When ZnSiP2 (Pna21, no. 33) (ε = +1.5% along [100], all other strain components zero) is calculated with MACE-MPA-0 (machine-learned potential), the ΔE vs. the undeformed cell is 1.878 meV atom⁻¹ and the uniaxial stress (tension positive) is 2.011 GPa.
When stannite-type Cu2CdSiTe4 (-3% (100) biaxial strain) is calculated with DFT (LDA), the mean atomic volume is 26.4 Å^3/atom.
We ran hybrid DFT (HSE06) on CdGeP2 chalcopyrite (+3% (001) biaxial strain) and found that its theoretical E_gap is 1.45 eV. Experiment gives unstrained CdGeP2 (I-42d) a band gap of 1.8 eV (0 K).
We ran DFT (r2SCAN) on La2TaNbO8 (P-1) (on the lattice of Lu2TaNbO8) (remark: doubtful) and found that its reciprocal of the direction-averaged inverse hole effective mass is 1.177 mₑ.
We ran hybrid DFT (HSE06) on Cu2HgSiSeTe3 (Cm, no. 8) and found that its theoretical E_gap is 0.71 eV.
When Fe6NO (R-3, no. 148) is calculated with DFT (PBEsol), the D(E) averaged from about 0.2 eV below to about 0.2 eV above EF is 0.968 states/eV per atom, the near-EF spin polarization is -33.13 %, the G_VRH is 88.17 GPa, the Hill Young's modulus EH is 227.4 GPa, the C11 is 300.4 GPa and the C12 is 131.0 GPa.
When TaWB (P4/mbm, no. 127) is calculated with MACE-MPA-0 (machine-learned potential), the C44 is 144.6 GPa, the polycrystalline Poisson's ratio ν (Hill average) is 0.304, the longitudinal acoustic velocity (polycrystalline average) is 5.692 km s⁻¹, the polycrystalline shear wave velocity is 3.019 km s⁻¹ and the Debye characteristic temperature from elastic data is 427.3 K.
When CaIrAlSn (Cmc21) (at 2 GPa) is calculated with optB88-vdW, the D(E) averaged from about 0.2 eV below to about 0.2 eV above EF is 0.455 states/eV per atom.